| Crystal | Symmetry | Functional | Remark | θD from the mean sound velocity [K] |
|---|---|---|---|---|
| BeCd3SeTe3 | Amm2 | MACE-MPA-0 (machine-learned potential) | - | 181.2 |
| ordered Mg₀.₅Cd₀.₂₅Zn₀.₂₅Se | No. 25 | PBEsol | - | 225.9 |
| SrNbP₂O₈ | No. 12 | PBEsol | - | 440.6 |
| CdP₄ (cadmium tetraphosphide) | No. 14 | PBEsol | - | 338.0 |
| BaCaCu | No. 107 | PBEsol | - | 179.5 |
| Ti₂TaMoC₄ | No. 10 | PBEsol | - | 761.7 |
| YNbO₄ (yttrium niobate) | No. 13 | PET-OMAD-S (machine-learned potential) | - | 500.1 |
| Ti₂Pb | No. 63 | HSE06 | doubtful: it relaxed to a cell whose proportions differ from the given one's by over 8% | 249.8 |
| CaHfN₂ | No. 122 | PBEsol | - | 273.1 |
| Sr₃ZnN₂O | No. 123 | PBEsol | - | 377.3 |
| ScAlWO6 | P-31c | BEEF-vdW | - | 575.8 |
| Au₃Tl₂InO₆ | No. 12 | PBEsol | - | 203.7 |